DFT results

diamond cubic silicon, B(Si)–Pt(Si) center, charge 0, spin 1/2, about C3v symmetry, nucleus: Pt with 1 B at 2.16 Å and 3 Si at 2.38 Å, part of the defect, 2.16 Å from the atom with the most spin | DD-PBE0 on HSE06 geometries | net spin within the atom's Voronoi cell: 0.132 electrons
α-quartz silica in #154, P(Si)–H(i) center, charge +1, spin 1/2, about C1 symmetry, nucleus: Si with 4 O at 1.59 to 1.68 Å, 2.83 Å from the atom with the most spin | PBEsol on HSE06 geometries (remark: this charge is never the stable one) | net spin within the atom's Voronoi cell: 0.002 electrons
β-Si3N4 in P63/m, Pt on Si's site, charge -3, spin 1/2, about C1 symmetry, nucleus: Pt with 4 N at 2.00 to 2.28 Å and 1 Si at 2.30 Å, part of the defect and with the most spin | HSE06 | net spin within the atom's Voronoi cell: 0.602 electrons | s-orbital spin population in the atom's PAW sphere: 0.025 electrons | net p-electron spin within the atom's projector augmented-wave sphere: 0.015 electrons | d-orbital spin population in the atom's PAW sphere: 0.413 electrons
monoclinic hafnium oxide, Au(i), charge +2, spin 1/2, about Ci symmetry, nucleus: Hf with 7 O at 2.02 to 2.32 Å, 3.32 Å from the atom with the most spin, mean of 2 alike | DD-PBE0 on HSE06 geometries (remark: this charge is never the stable one) | net spin within the atom's Voronoi cell: 0.000 electrons
4H-silicon carbide, V(C), 4H polytype, charge +1, spin 1/2, on the quasi-cubic site of C, about Cs symmetry, nucleus: Si with 4 C at 1.88 to 1.89 Å, 5.1 Å from the atom with the most spin | PBEsol on HSE06 geometries | net spin within the atom's Voronoi cell: 0.007 electrons